rhombohedral ordered NaBr0.5I0.5 [R-3m] | SevenNet-l3i5 (machine-learned potential) | modulus of rigidity (Hill average): 8.25 GPa | polycrystalline Young's modulus (Hill): 21.24 GPa | total energy with respect to the Imma structure: -6.34 meV/atom | Hill-averaged Poisson ratio: 0.286 | speed of sound (longitudinal, polycrystalline): 2.865 km s⁻¹ | polycrystalline shear wave velocity: 1.567 km s⁻¹